(2×1) phase of H-covered Si(001), band of the rock of SiH2 bonded to two Si (the higher in wavenumber of 2 such; one mode per cell) at the reacting site before the step H* + H* → H2(g) (with one atom from each of two neighbouring top atoms that aren't dimerised (SiH-H and SiH-H); each site atom also has an outer H), 2.4 nm² cell / rev-vdW-DF2 (remark: less sure, as it couples to atoms that were held) / band position (harmonic approximation): 413 cm-1
β-Si3N4(0001) with NH2 and NH coverages of 6.0 and 6.0 nm⁻², band of the umbrella of CH3 bonded to Si (2 modes per cell) at the reacting site after the step N-H* + SiMe2(NMe2)2 → N-SiMe2(NMe2)* + HNMe2, 1.5 nm² cell / r²SCAN+rVV10 (remark: such values missed their lab check in r2SCAN+rVV10; the product may have lower forms) / harmonic freq. (intensity-weighted avg.): 1262 cm-1 / harmonic frequency with H replaced by D: 1001 cm-1
monoclinic HfO2 (space group P21/c), Ti on Hf's site next to interstitial N, charge +1, C1 symmetry, local vibrational mode: the only one / DFT-r2SCAN (remark: its lab check passed, but had no case like this) / harmonic wavenumber ν̃: 911 cm-1 / harmonic frequency ω with nitrogen-15 substituted for the defect's nitrogen-14 atom: 895 cm-1 / harmonic vibrational frequency with ¹⁸O substituted for ¹⁶O at an O site 1.43 Å from the defect N atom: 897 cm-1
(0001)-oriented α-Al2O3 with a hydroxylated surface (15.3 bridging OH sites/nm²), band of the O-H stretch of weakly hydrogen-bonded OH bonded to two Al (mixed with the O-H stretch of hydrogen-bonded OH bonded to two Al; one mode per cell) at the reacting site after the step O-H* + SiMe3Cl → O-SiMe3* + HCl, 1.4 nm² cell / DFT-PBEsol (remark: such values missed their lab check in r2SCAN+rVV10; the product may have lower forms) / band position (harmonic approximation): 3703 cm-1
4H-SiC, aluminum–hydrogen defect pair (Al_Si–H_i), 4H polytype, charge 0, Cs symmetry, local vibrational mode: the highest of 4, mainly a stretch of C-H / PBEsol at r²SCAN's lattice (remark: rough, as the stretch pulls hard on its neighbours) / harmonic wavenumber ν̃: 2663 cm-1
amorphous SiO2 with 4.1 OH per nm², band of the rock of CH3 bonded to Si (mixed with the antisymmetric Si-C stretch of CH3 bonded to Si; the 3rd highest in wavenumber of 3 such; one mode per cell) at the reacting site after the step O-H* + SiMe3(NMe2) → O-SiMe2(NMe2)* + CH4, 1.5 nm² cell / DFT-PBEsol (remark: such values missed their lab check in r2SCAN+rVV10; one small patch, and a learned potential made the glass; the product may have lower forms) / band position (harmonic approximation): 670 cm-1
clean W(110), band of the in-plane vibration of H bonded to three W (the lower in wavenumber of 2 such; one mode per cell) at the reacting site before the step Cl* + H* → HCl (earlier: HCl dissociates at a bond to H), 1.1 nm² cell / DFT-PBEsol (remark: such values missed their lab check in r2SCAN+rVV10) / band position (harmonic approximation): 794 cm-1
AlN, vacancy–hydrogen defect pair (V_Al–H_i), charge 0, Cs symmetry, local vibrational mode: the 2nd highest of 3, a bend or wag of H across its bond to N / PBEsol at r²SCAN's lattice (remark: the ground state's spin is unsure) / harmonic wavenumber ν̃: 929 cm-1